Calculations on orthorhombic CuAuBrI (#25) (under 4.5 GPa) with GGA-PBEsol yield a distance from Cu to its farthest first-shell neighbor of 2.495 Å and a ΔV/V of -7.538 %.
Calculations on tetragonal YNbO4 (#115) with r²SCAN yield a unit-cell parameter a of 3.571 Å, a c-axis lattice parameter of 5.395 Å, a D_calc of 5.934 g cm⁻³, an average nearest-neighbor distance ⟨dNN⟩ of 2.093 Å, a shortest Nb–neighbor distance in the first coordination shell of 2.016 Å and a distance from Nb to its farthest first-shell neighbor of 2.016 Å. In experiments on YNbO4 (C2/c), the density is 5.52 g/cm³.
With rev-vdW-DF2, we obtain for RhSBr (Pmmn) an atomic volume of 21.9 Å³/atom.
With GGA-PBE, we obtain for rock-salt ScSb (Fm-3m) a DOS near EF (about ±0.2 eV) of 0.180 states/eV per atom and a mean Fermi speed of 6.593 10⁵ m/s.